Computed values

1. Bi1 Sb1 Te3, 2D sheet, +4% uniaxial strain along the shortest lattice vector, other dimensions fixed: PBEsol ionization energy 5.21 eV
2. Ga1 In1 S1 Se1, 2D sheet, biaxial strain ε$_{∥}$ = -0.75%: r2SCAN (remark: doubtful) ionization energy 5.72 eV
3. cadmium iodide, 2D sheet: PBEsol ionization energy 6.29 eV
4. Hf1 S1 Se1, 2D sheet: LDA+SOC ionization energy 5.84 eV